Computed values

crystal; symmetry; system; functional; remark; result
CuYS2; P3m1; (11-20) face, 5.8 Å thick film; SevenNet-l3i5+D3(BJ) (machine-learned potential); -; surface formation energy 1.02 J m⁻²
Al7Zn2; P-31m; (10-10) face, 8.5 Å thick film; r²SCAN+D3(BJ); -; density of electronic states g(E) within roughly 0.2 eV on either side of the Fermi level 0.301 states/eV per atom
HfCrSi; Pnma; V substituting for Hf, 1 in 8; DFT-LDA; doubtful: it includes the strain energy of another functional's geometry; energy of substitution 1.03 eV
AuMn2Zr3; P4/mmm; (1 1 0) face, 4.5 Å thick film; HSE06 hybrid DFT; doubtful: it includes the strain energy of another functional's geometry; surface formation energy 1.98 J m⁻²
ZnCd5Se6; P31m; -; r2SCAN meta-GGA; -; volume 27.8 Å^3/atom
Rh3Pu; Pm-3m; neutral Pu vacancy defect (Vac_Pu), 32-atom simulation cell; vdW-DF2; -; "density of electronic states g(E) within roughly 0.4 eV on either side of the Fermi level 1.604 states/eV per atom; spin polarization around the Fermi energy 48.23 %; total spin moment m_s of the cell 24.2 Bohr magnetons; largest on-site spin moment 4.142 Bohr magnetons"
Pt4ScMgSi2; Amm2; Pd replacing Pt (Pd_Pt) (site 2 of 2), substitution level 1/12; HSE06 hybrid DFT; -; density of electronic states g(E) within roughly 0.4 eV on either side of the Fermi level 0.234 states/eV per atom
Bi2InSe4Cl; C2/m; neutral Se vacancy (next to 1 Bi and 2 In), 24-atom cell, from the pure elements; DFT (PBEsol); -; formation enthalpy 2.05 eV
Hf3Ge; P1; -; r2SCAN meta-GGA; -; density of electronic states g(E) within roughly 0.4 eV on either side of the Fermi level 0.789 states/eV per atom
AlPd6Mo; P4/mmm; Ta replacing Mo (Ta_Mo), substitution level 1/4; r2SCAN meta-GGA; -; "unit-cell edge length a 3.895 Å; lattice parameter c 7.786 Å; ⟨d_NN⟩ (dopant site, 12-fold coordination) 2.748 Å; change in average atomic volume 0.305 %"
Hg3Cd4S5Se2; Cm; As replacing S (As_S) (site 4 of 5), substitution level 1/15; HSE06 hybrid DFT; doubtful: it includes the strain energy of another functional's geometry; energy of substitution 1.77 eV
BiSnO2Br; Fmm2; -; r2SCAN meta-GGA; -; volume 19.9 Å^3/atom